[DD-r2SCAN] fluorite calcium fluoride, La–La defect pair (La_{Ca}–La_{Ca}), energetically preferred configuration in each charge state (remark: the spin is unsure; the supercell may bias an open shell's anisotropy; not checked against measurements): slope of the formation energy with tensile biaxial strain in the (001) plane (charge 0, minimum over orientations) = -250 meV/%, slope of the formation energy with tensile biaxial strain in the (001) plane (charge 0, maximum over orientations) = -111 meV/%, slope of the formation energy with tensile strain under uniaxial stress along [110] (charge 0, minimum over orientations) = -69 meV/%, slope of the formation energy with tensile strain under uniaxial stress along [110] (charge 0, maximum over orientations) = 5 meV/%
[HSE06] w-aluminum nitride, Zr–Si defect pair (Zr_{Al}–Si_{Al}), charge +1, spin 1/2, about C1 symmetry, nucleus: Al with 4 N at 1.86 to 1.95 Å, 3.27 Å from the atom with the most spin (remark: the sign means little, as η is near 1): quadrupole coupling eQVzz/h of ²⁷Al = 4.38 MHz, field-gradient asymmetry η = 0.95
[ωB97M-V//ωB97X-D3(BJ)] gaseous S(NEtMe)2, name: bis(ethylmethylamido)sulfur: change in the cation's energy on relaxing from the neutral's geometry = -1.03 eV
[LAK on r2SCAN geometries] amorphous oxide with a metal composition of In:Ga:Zn = 1:1:4, metal with a share of the trapped electrons at an O vacancy holding one H (charge -1; with two electrons trapped on metals) (remark: such values missed their lab check; a learned potential made the glass; some sites may ionize in a larger cell; some sites include a lasting rearrangement of the glass; most sites are probably less stable than at charge +1): size of the quadrupole coupling C_Q of ⁷¹Ga (mean over 7 sites where that is Ga) = 23.3 MHz, size of the quadrupole coupling C_Q of ⁷¹Ga (lowest of 7 sites where that is Ga) = 18.5 MHz, size of the quadrupole coupling C_Q of ⁷¹Ga (highest of 7 sites where that is Ga) = 30.9 MHz, scatter (1σ) of the size of the quadrupole coupling C_Q of ⁷¹Ga (over 7 sites where that is Ga) = 4.7 MHz
[r2SCAN] HfO2 (Pca21), Al on Hf's site next to interstitial H, charge 0, C1 symmetry: bond length H-O (at the defect) = 0.979 Å, distance H···O (to the nearest acceptor that the defect's H faces) = 1.834 Å, net spin moment = 0 μB
[harmonic transition-state theory on rev-vdW-DF2] the reaction TiCpCl3* → Ti(cyclo[CCHCHCHCH])Cl3* + H* on Al-terminated Al3Ti(110) precovered with 7.1 CH3 per nm², 1.4 nm² cell (remark: this method missed its lab check on clean surfaces' barriers; the layer has a lower arrangement that the search missed; the search may have missed a lower arrangement of the layer; the layer is metastable; may be too fast, as any rise to the separated fragments isn't counted): log10 of the reaction probability per collision from the gas (300 °C, if the layer doesn't block it) = -18.0
[RPBE ΔSCF on r2SCAN+rVV10 geometries] bare (010) surface of NiSi (space group Pnma, b < a and b < c), C atom (bonded to 3 C and Ru) of intact adsorbed Ru(EtCp)2, adsorbed at an areal density of 0.44/nm² (remark: its lab check passed, but had no case like this; the thin slab distorts; the surface is metastable, as it has a lower form; partly dissociated, with a bond stretched by over 18%): core-level C 1s binding energy (from the Fermi level, calibrated to one measured line) = 284.74 eV
[ωB97M-V/SMD//B3LYP-D4] TS1 of aqueous Al-As oxidation by H₂O₂ in the AlAs cluster model Al(OH)₂(H₂O)-AsH₂, 3 further explicit waters, etchant at 1 mol/L, multistep oxidation; at this point: Al-O forms: Al-As Wiberg bond order (bond to the leaving group) = 0.81, intrinsic atomic orbital charge on the central Al = 1.29 e, intrinsic atomic orbital charge on the leaving As = -0.31 e, Al-O Wiberg bond order (forming bond) = 0.12
[HSE06] ordered Hf₀.₅Zr₀.₅O₂ (Cmmm), Pt interstitial (Ptᵢ) (remark: a further charge may be stable; a lower state may be missing; the carriers may be the host's own; a charge may not be stable; this method missed its lab check): lowest stable charge = -4 e
[HSE06 on r2SCAN geometries] amorphous oxide with a metal composition of In:Ga:Zn = 2:1:3, Zn atom (bonded to 4 O at 1.89 to 2.03 Å), pristine structure from quench run 5 (remark: such values missed their lab check; a learned potential made the glass): quadrupole coupling C_Q of ⁶⁷Zn = -25.5 MHz
[HSE06] α-quartz SiO2 (P3221), N on O's site next to S on O's site, in its lowest form at each charge (remark: the supercell may bias an open shell's anisotropy; not checked against measurements): change in formation energy at a hydrostatic volume change of -1.5% (charge 0) = 62 meV, change in formation energy at a hydrostatic volume change of +1.5% (charge 0) = -58 meV, change in formation energy at -2% biaxial strain in the (001) plane (charge 0) = 190 meV, change in formation energy at +2% biaxial strain in the (001) plane (charge 0) = -169 meV, change in formation energy at -1% strain under uniaxial stress along [100] in the most favourable orientation (charge 0) = 33 meV, change in formation energy at +1% strain under uniaxial stress along [100] in the most favourable orientation (charge 0) = -56 meV
[harmonic transition-state theory on rev-vdW-DF2] SiH₂Cl₂* → SiH₂Cl* + Cl* step on CoSi₂(111) with Si termination and 9.0 Cl per nm² preadsorbed, in-plane cell area 1.12 nm² (remark: this method missed its lab check on clean surfaces' barriers; the barrier may be too high, as the path starts above the reactants' lowest state; may include a further rebuilding of the surface): log10 of the reaction probability per collision from the gas (300 °C, if the layer doesn't block it) = -32.3
[transition-state theory on rev-vdW-DF2//r2SCAN+rVV10] (101̄0) surface of fluorinated wurtzite-type ZnO, 11.9 F atoms/nm², ligand transfer F* + CF3COOH → CF3COO* + HF, which hands CF3COO to a top Zn atom (originally bonded to 4 F and 1 O), surface area of 1.34 nm² per cell (remark: r2SCAN+rVV10 missed its lab check on barriers; a lower path may exist; the barrier may be largely the molecule's release from another site; the products lie above the transition state; the saddle may be that of another motion; the surface is metastable, as it has a lower form): log10 of the rate of crossing the barrier in s⁻¹ (from the gas at 1 Torr, per free site, 150 °C) = 1.7, log10 of the rate of crossing the barrier in s⁻¹ (from the gas at 1 Torr, per free site, 250 °C) = 1.3, log10 of the rate of crossing the barrier in s⁻¹ (from the gas at 1 Torr, per free site, 350 °C) = 1.1, log10 of the rate constant of crossing the barrier in s⁻¹ (from the adsorbed state, 150 °C) = 6.0, log10 of the rate constant of crossing the barrier in s⁻¹ (from the adsorbed state, 250 °C) = 7.2, log10 of the rate constant of crossing the barrier in s⁻¹ (from the adsorbed state, 350 °C) = 8.1
[ωB97M-V//ωB97X-D3(BJ)] the gas-phase ligand exchange SiF4 + SiH2I2 → SiF3I + SiH2FI: Eckart tunneling factor at the highest transition state (100 °C) = 1, Eckart tunneling factor at the highest transition state (200 °C) = 1, Eckart tunneling factor at the highest transition state (300 °C) = 1, Eckart tunneling factor at the highest transition state (400 °C) = 1
[r2SCAN] amorphous oxide with a metal composition of In:Ga:Zn = 4:1:1, O atom (bonded to 1 In, 1 Ga and 1 Zn; 2.80 Å from the defect) at an O vacancy holding two H (charge +2; as one H on metal and a hydroxyl; the missing O was bonded to 4 In; nearest metals In at 2.1 Å, In at 2.3 Å, In at 2.5 Å, In at 2.6 Å and Ga at 3.3 Å) (remark: such values missed their lab check; a learned potential made the glass): quadrupole coupling C_Q of ¹⁷O = 4.59 MHz, field-gradient asymmetry η = 0.65
[PBE0-D3(BJ)//ωB97X-D3(BJ)] the gas-phase dissociation CoCp(CO)(CNMe) → CoCp(CO) + CNMe, CNMe: methyl isocyanide (remark: not checked against measurements; the double hybrid and the other functionals disagree): bond dissociation energy at 0 K = 1.35 eV
[PBE0-D3(BJ)/SMD//B3LYP-D4] oxidation of the Si–Ge bond in the SiGe cluster model SiF₃-Ge(GeH₃)₃ by HO₂⁻ in water, 3 additional explicit water molecules, 1 M etchant, stepwise oxidation (remark: this method missed its lab check; another path, with a much lower barrier, may be taken instead; ωB97M-V's barriers for Ge and SiGe are far above those from measured etch rates): Gibbs energy barrier at 25 °C (largest rise from the reactants or any minimum reached first) = 28.4 kJ/mol, log10 of the Eyring rate per bond in s⁻¹ (25 °C, 1 mol/L of etchant) = 7.8
[harmonic transition-state theory on rev-vdW-DF2] surface reaction CHCHC_ads → CHC_ads + CH_ads on Ni₂Al₃(101̄1), Al termination (remark: this method missed its lab check on barriers; a much lower path may exist): log10 of the forward rate constant in s⁻¹ (200 °C) = -1.8, log10 of the forward rate constant in s⁻¹ (300 °C) = 0.8, log10 of the forward rate constant in s⁻¹ (400 °C) = 2.6, log10 of the backward rate constant in s⁻¹ (300 °C, per site at unit coverages) = -2.8
[ωB97M-V/SMD//B3LYP-D4] oxidation of the Ge–Si bond in the SiGe cluster model Ge(SiH₃)₂(OH)-SiH₃ by ClO⁻ in water, 3 additional explicit water molecules, 1 M etchant, stepwise oxidation (remark: this method missed its lab check; only the oxidant's O transfer was searched, and its Cl transfer may be much faster; ωB97M-V's barriers for Ge and SiGe are far above those from measured etch rates): Gibbs energy barrier at 25 °C (largest rise from the reactants or any minimum reached first) = 38.8 kJ/mol, log10 of the Eyring rate per bond in s⁻¹ (25 °C, 1 mol/L of etchant) = 6.0, log10 of the second-order Eyring rate constant per bond in L mol⁻¹ s⁻¹ (25 °C, dilute limit) = 6.0
[r2SCAN+rVV10] dimerized Si(100)-(2×1) slab with one Si–NH₂ and one Si–H bond per dimer (all Si–NH₂ on the same side of the row), loss peak (mostly the antisymmetric N-H stretch of NH2 bonded to Si) in the infrared difference spectrum (after less before, reacting groups only, field normal to the surface, 20 cm-1 line width) of the step N-H* + HfCl4 → N-HfCl3* + HCl, in-plane cell area of 1.2 nm² (remark: not checked against measurements; the product may have lower forms): infrared intensity lost (per cell, as that of one line of the same height) = 2.7 km/mol
[PBEsol] hydroxylated α-Al₂O₃(0001) surface with 15.3 bridging OH groups per nm², band of the Al-O stretch of OH bonded to two Al and Hf (mixed with the C-C stretch of CH3 bonded to C; one mode per cell) at the reacting site after the step O-H* + Hf(MeCp)2Me(OMe) → O-Hf(MeCp)2(OMe)* + CH4, in-plane cell area of 1.4 nm² (remark: such values missed their lab check in r2SCAN+rVV10; the product may have lower forms): harmonic wavenumber = 624 cm-1
[TASK] oxygen-vacancy–hydrogen complex near the interface of a-SiO₂-capped β-Ga₂O₃(2̄01), at a depth of 1.0 Å inside the β-Ga₂O₃, measured from interface 1 (remark: one site in one model; the passivant doesn't stay bonded at the defect; an unsure charge correction; its depth differs with its charge; the same calculation in HSE06 missed its lab check): transition level above valence band of β-Ga2O3 (+3/+1) = 1.97 eV
[CCSD(T)//ωB97X-D3(BJ)] gaseous ReCl5, name: rhenium pentachloride (remark: not checked against measurements): vertical ionization energy = 9.38 eV, adiabatic ionization energy = 9.42 eV, vertical electron affinity = 3.35 eV, adiabatic electron affinity = 3.96 eV, anion vertical detachment energy = 4.48 eV
[RPBE on r2SCAN geometries] tetragonal tantalum (P4₂/mnm), Zn in solid solution (remark: the same calculation in r2SCAN missed its lab check): equilibrium activation energy of diffusion as an interstitial, from its most stable site = 3.56 eV
[HSE06] Si-site vacancy in the interface region of SiO₂ on a 4H-SiC(11̄00) substrate, at a depth of 5.5 Å in the 4H-SiC from interface 1, site bound to 4 C (remark: one site in one model): net spin moment (charge state -1) = 3 μB, shortest distance across the vacancy, C-C (charge state -1) = 3.27 Å, largest Hirshfeld spin of one atom, on C (charge state -1) = 0.49 μB
[PBEsol on r2SCAN geometries] single interstitial Mo atom in a-Ga₂O₃, averaged over the lowest-energy site in each cell (remark: not checked against measurements; a learned potential made the glass; an electronic state is unsure; charge or spin leaves the guest in some cells; this method may prefer other sites): transition level above valence band (+4/+3) = 1.48 eV
[RPBE//rev-vdW-DF2] reaction Cu(hfac)(cod)(g) + 4/3 (CH3)3CNH2(g) → Cu(s) + 11/8 cyclo[CHCHCHCHCHCHCHCH](g) + 4/3 CH3C(CH2)CH3(g) + 2 CO(g) + 2/3 N2(g) + 6 HF(g), cod: 1,5-cyclooctadiene, hfac: hexafluoroacetylacetonate (remark: this method missed its lab check, putting depositions too far uphill): electronic reaction energy = 1.89 eV, reaction free energy with each gas at 1 bar (200 °C) = -5.57 eV, reaction free energy with each gas at 1 bar (300 °C) = -6.98 eV, reaction free energy with each gas at 1 bar (400 °C) = -8.38 eV
[r2SCAN+rVV10] hydroxylated anatase TiO₂ (001) facet with 4.7 singly coordinated OH groups per nm², C atom (in C6H16N, which has no bond to the surface; bonded to 3 H and C; one of 3 alike) of reacted NEt3 (turned into C6H16N (with H from the slab, with no bond to the surface)), adsorbed at an areal density of 0.78/nm² (remark: the real surface's full reconstruction is left out; other products may be lower): bond length C-H = 1.09 Å, bond length C-C = 1.52 Å, height above the adsorbate-free surface's top heavy atom = 2.5 Å
[DD-RSH-CAM] cubic dysprosium oxide, Bi substituting for Dy (Bi_{Dy}), site 8a, first coordination shell 6 × O, average site–O distance 2.28 Å (remark: a further charge may be stable): highest stable charge = 2 e, lowest stable charge = -2 e
[r2SCAN] O_i near a-Al₂O₃ on β-Ga₂O₃(2̄01), 4.2 Å into the β-Ga2O3 from interface 1, bonded to 2 O at charge +2, bonded to 3 Ga at charge -2 (remark: one site in one model; not converged with the cell's size; the same calculation in HSE06 missed its lab check): effective correlation energy U (charge -1) = -0.35 eV
[r2SCAN+rVV10] threefold-coordinated N with a dangling bond (bonded to three Ga) near the HfO₂/GaN(0001) interface, 1.2 Å into the GaN from interface 2, the N face, (000-1), of GaN against HfO2, total charge 0, reaction: N• + H2 → N-H + H (remark: one path at one site in one model; the released atom ends up bonded, not free; the products have a lower arrangement; not checked against measurements): energy of the final state relative to the neutral dangling bond alone and H2 in the gas = -1.22 eV
[HSE06 (partly with r2SCAN force constants) + T-matrix and Boltzmann transport] wurtzite beryllium oxide (P6₃mc), La substituting for Be (La_{Be}), q = +1, defect density 1×10²⁰ cm⁻³, RTA at 300 K, without phonon-carrier scattering (remark: the same calculation in r2SCAN missed its lab check on dopants that give free carriers; the defect's scattering is probably a little low): phonon frequency (below which 50% of the heat is carried) = 10 THz, phonon mean free path (below which 50% of the heat is carried) = 32 nm